## Zr4BN2 [Cmcm]
r2SCAN results
plasma frequency: 2.80 eV
rms Fermi velocity: 3.85 ×10⁵ m/s
resistivity times mean free path: 26.3 ×10⁻¹⁶ Ω m²
lowest plasma frequency: 2.47 eV
highest plasma frequency: 3.28 eV
resistivity times mean free path along best axis: 20.2 ×10⁻¹⁶ Ω m²

## Pd3Sr2Si2 [C2/m, #12]
r2SCAN results
plasma frequency: 3.27 eV
rms Fermi velocity: 6.22 ×10⁵ m/s
resistivity times mean free path: 31.5 ×10⁻¹⁶ Ω m²
lowest plasma frequency: 0.84 eV
highest plasma frequency: 5.13 eV
resistivity times mean free path along best axis: 13.2 ×10⁻¹⁶ Ω m²